First-principles data

* tetragonal FeZrC$_2$ in P4/nmm: PET-OMat-S (machine-learned potential) Voigt–Reuss–Hill shear modulus 111.0 GPa, Hill-averaged Young's modulus 288.2 GPa, C$_{11}$ 400.3 GPa, C$_{12}$ 149.4 GPa, C$_{13}$ 143.6 GPa, C$_{33}$ 468.1 GPa
* tetragonal GaHfMg$_2$ in P4/mmm: MACE-MPA-0 (machine-learned potential) Voigt–Reuss–Hill shear modulus 46.79 GPa, Hill-averaged Young's modulus 113.4 GPa, C$_{11}$ 105.4 GPa, C$_{12}$ 56.97 GPa, C$_{13}$ 41.39 GPa, C$_{33}$ 102.2 GPa
* hexagonal Ga$_2$PbPt$_2$ in P6$_3$/mmc: PET-MAD-S 1.6 (machine-learned potential) Voigt–Reuss–Hill shear modulus 34.96 GPa, Hill-averaged Young's modulus 94.44 GPa, C$_{11}$ 136.0 GPa, C$_{12}$ 92.24 GPa, C$_{13}$ 81.79 GPa, C$_{33}$ 168.0 GPa
* A15 W: MACE-MPA-0 (machine-learned potential) Voigt–Reuss–Hill shear modulus 81.85 GPa, Hill-averaged Young's modulus 224.5 GPa, C$_{11}$ 494.2 GPa, C$_{12}$ 190.2 GPa, C$_{44}$ 52.67 GPa, ν$_H$ 0.372; vs lab value: W (Im-3m): shear modulus 157 GPa (polycrystal, 298 K, typical value, isotropic); W (bcc, Im-3m): Young's modulus 411 GPa; W (phase not stated): Poisson's ratio 0.28 (nominal handbook value)
* K4Na2PBi in P-6m2: PET-MAD-S 1.6 (machine-learned potential) Voigt–Reuss–Hill shear modulus 9.72 GPa, Hill-averaged Young's modulus 23.98 GPa, C$_{11}$ 30.27 GPa, C$_{12}$ 10.80 GPa, C$_{13}$ 7.11 GPa, C$_{33}$ 25.47 GPa
* Cs2NiTeO6 in P-3m1: DFT (r2SCAN) Voigt–Reuss–Hill shear modulus 17.98 GPa, Hill-averaged Young's modulus 46.73 GPa, C$_{11}$ 47.19 GPa, C$_{12}$ 22.24 GPa, C$_{13}$ 8.20 GPa
* orthorhombic Ag$_2$S in Cmcm: DFT (r2SCAN) Voigt–Reuss–Hill shear modulus 9.38 GPa, Hill-averaged Young's modulus 25.82 GPa, ν$_H$ 0.377, aggregate compressional wave velocity V$_P$ 2.658 km/s, isotropic aggregate V$_S$ 1.182 km/s
* hexagonal NbSrB$_4$ in P6/mmm: PET-OMat-S (machine-learned potential) Voigt–Reuss–Hill shear modulus 160.9 GPa, Hill-averaged Young's modulus 374.4 GPa, C$_{11}$ 437.9 GPa, C$_{12}$ 35.05 GPa, C$_{13}$ 106.2 GPa, C$_{33}$ 303.2 GPa
* LaRuOsSi2 in I-4m2: PET-OMat-S (machine-learned potential) Voigt–Reuss–Hill shear modulus 74.15 GPa, Hill-averaged Young's modulus 185.8 GPa, C$_{11}$ 247.4 GPa, C$_{12}$ 101.4 GPa, C$_{13}$ 76.92 GPa, C$_{33}$ 158.1 GPa
* tetragonal SnBa$_5$ in P4/mmm, at the lattice parameters of Ba$_5$Ga: DFT (PBEsol) Voigt–Reuss–Hill shear modulus 7.54 GPa, Hill-averaged Young's modulus 18.67 GPa, C$_{11}$ 25.20 GPa, C$_{12}$ 2.44 GPa, C$_{13}$ 9.17 GPa, C$_{33}$ 15.39 GPa
* rhombohedral Cr$_3$Te$_4$ in R$\bar{3}$: SevenNet-0 (machine-learned potential) Voigt–Reuss–Hill shear modulus 12.54 GPa, Hill-averaged Young's modulus 31.06 GPa, C$_{11}$ 36.92 GPa, C$_{12}$ 6.61 GPa, C$_{13}$ 15.10 GPa, C$_{33}$ 31.17 GPa
* hexagonal Zn$_2$Rh$_3$Ba in P6/mmm: PET-OMat-S (machine-learned potential) Voigt–Reuss–Hill shear modulus 45.82 GPa, Hill-averaged Young's modulus 119.9 GPa, C$_{11}$ 157.7 GPa, C$_{12}$ 77.38 GPa, C$_{13}$ 71.55 GPa, C$_{33}$ 182.7 GPa
* trigonal Sn$_2$Zn$_2$SrBa in P$\bar{3}$m1: MACE-MPA-0 (machine-learned potential) Voigt–Reuss–Hill shear modulus 20.98 GPa, Hill-averaged Young's modulus 51.97 GPa, C$_{11}$ 83.34 GPa, C$_{12}$ 26.81 GPa, C$_{13}$ 24.98 GPa, C$_{33}$ 27.90 GPa
* tetragonal Al$_4$Co$_3$Ag in P4/mmm: PET-OMat-S (machine-learned potential) Voigt–Reuss–Hill shear modulus 72.50 GPa, Hill-averaged Young's modulus 185.1 GPa, C$_{11}$ 237.4 GPa, C$_{12}$ 93.36 GPa, C$_{13}$ 104.8 GPa, C$_{33}$ 172.7 GPa
* tetragonal Pt$_7$Zr in I4/mmm: EAM (force field) Voigt–Reuss–Hill shear modulus 27.84 GPa, Hill-averaged Young's modulus 79.68 GPa, C$_{11}$ 220.0 GPa, C$_{12}$ 185.5 GPa, C$_{13}$ 177.7 GPa, C$_{33}$ 214.3 GPa
* cubic CoWTaTi in F$\bar{4}$3m: MACE-MPA-0 (machine-learned potential) Voigt–Reuss–Hill shear modulus 77.28 GPa, Hill-averaged Young's modulus 207.1 GPa, C$_{11}$ 341.6 GPa, C$_{12}$ 152.7 GPa, C$_{44}$ 67.55 GPa, ν$_H$ 0.340
* orthorhombic HgSr$_2$PAs in Cmc2$_1$: SevenNet-0 (machine-learned potential) (remark: doubtful: it relaxed to a cell whose proportions differ from the given one's by over 8%) Voigt–Reuss–Hill shear modulus 15.71 GPa, Hill-averaged Young's modulus 40.43 GPa, ν$_H$ 0.287, aggregate compressional wave velocity V$_P$ 3.088 km/s, isotropic aggregate V$_S$ 1.689 km/s, Debye temperature from elastic wave velocities 182.4 K
* rhombohedral Ti$_8$SiC$_3$ in R$\bar{3}$m: PET-OMat-S (machine-learned potential) Voigt–Reuss–Hill shear modulus 41.10 GPa, Hill-averaged Young's modulus 107.5 GPa, C$_{11}$ 220.5 GPa, C$_{12}$ 77.74 GPa, C$_{13}$ 33.80 GPa, C$_{33}$ 141.5 GPa
* cubic SnMg$_6$O$_8$ in Fm$\bar{3}$m: vdW-DF-cx Voigt–Reuss–Hill shear modulus 97.65 GPa, Hill-averaged Young's modulus 233.5 GPa, C$_{11}$ 231.1 GPa, C$_{12}$ 76.08 GPa, C$_{44}$ 114.0 GPa
* monoclinic NbTaAsN in Cm: PET-MAD-S 1.6 (machine-learned potential) Voigt–Reuss–Hill shear modulus 142.9 GPa, Hill-averaged Young's modulus 351.3 GPa, ν$_H$ 0.229, aggregate compressional wave velocity V$_P$ 6.142 km/s, isotropic aggregate V$_S$ 3.641 km/s, Debye temperature from elastic wave velocities 498.5 K
* hexagonal CdHgTe$_2$ in P6$_3$mc: PET-OMAD-S (machine-learned potential) Voigt–Reuss–Hill shear modulus 10.18 GPa, Hill-averaged Young's modulus 28.08 GPa, C$_{11}$ 53.24 GPa, C$_{12}$ 35.03 GPa, C$_{13}$ 27.48 GPa, C$_{33}$ 61.54 GPa
* orthorhombic Ni$_7$Pd$_5$ in Cmmm: MACE-MPA-0 (machine-learned potential) Voigt–Reuss–Hill shear modulus 67.72 GPa, Hill-averaged Young's modulus 180.5 GPa, ν$_H$ 0.333, aggregate compressional wave velocity V$_P$ 5.181 km/s, isotropic aggregate V$_S$ 2.594 km/s, Debye temperature from elastic wave velocities 368.8 K
* monoclinic Mg$_4$CdZn$_2$STe$_6$ in Cm: PET-MAD-S 1.6 (machine-learned potential) Voigt–Reuss–Hill shear modulus 16.66 GPa, Hill-averaged Young's modulus 43.93 GPa, ν$_H$ 0.319, aggregate compressional wave velocity V$_P$ 3.769 km/s, isotropic aggregate V$_S$ 1.944 km/s, Debye temperature from elastic wave velocities 207.1 K
* cubic Cu$_7$Rh in Fm$\bar{3}$m: PET-OMat-S (machine-learned potential) Voigt–Reuss–Hill shear modulus 52.94 GPa, Hill-averaged Young's modulus 142.6 GPa, C$_{11}$ 189.3 GPa, C$_{12}$ 137.5 GPa, C$_{44}$ 85.09 GPa, ν$_H$ 0.346